Computed values

CaY₂ScSe₄ [#10] / r²SCAN / bare conduction-electron plasma energy Ep 4.60 eV / minimum principal-axis bare plasma energy ħω_p,min 4.33 eV / lowest plasmon energy 2.29 eV / width of the transparent region above the plasmon frequency 0.91 eV / negative of the ratio of the real to the imaginary part of the permittivity at 633 nm 1.4 / total solar absorptance of an opaque surface 42 %
Y₂Ni₃CuAs₄ [#115] / r²SCAN / bare conduction-electron plasma energy Ep 3.59 eV / minimum principal-axis bare plasma energy ħω_p,min 3.07 eV / lowest plasmon energy 17.54 eV / total solar absorptance of an opaque surface 45 % / T_lum (film thickness 10 nm) 25 % / spectral width of the hyperbolic regime 0.00 eV
Fe₃Rh₂ [#123] / r²SCAN / bare conduction-electron plasma energy Ep 4.96 eV / minimum principal-axis bare plasma energy ħω_p,min 4.72 eV / lowest plasmon energy 8.70 eV / total solar absorptance of an opaque surface 40 % / T_lum (film thickness 10 nm) 15 % / spectral width of the hyperbolic regime 0.00 eV
LaIrGeSi₂ [#107] / r²SCAN / bare conduction-electron plasma energy Ep 3.65 eV / lowest plasmon energy 16.28 eV / total solar absorptance of an opaque surface 46 % / T_lum (film thickness 10 nm) 24 % / spectral width of the hyperbolic regime 0.00 eV / interband ε2 averaged over 800–2500 nm 28